First-principles data

r²SCAN+rVV10 run on amorphous SiO2 with a surface F coverage of 4.1 nm⁻², etch step (*O)3SiF + HF(g) + HF(g) → (*O)2SiF2 + *OH + HF(g) (HF breaking the Si-O back bond, with a second HF as the proton's relay), at the Si that starts bonded to F at 1.56, O at 1.61, O at 1.62 and O at 1.64 Å, whose 1.64 Å bond breaks, 1.45 nm² cell (remark: one edge is a state of the slab's back; one patch of a glass that a learned potential made; one site of one small amorphous model; the surface is metastable, as it has a lower form) finished: computed HOMO–LUMO gap of the thin slab before the step, including surface states = 6.49 eV, computed band gap of the thin slab at the transition state, including surface states = 6.46 eV, computed Eg (thin slab with surface states, after the step, any gaseous product desorbed) = 6.52 eV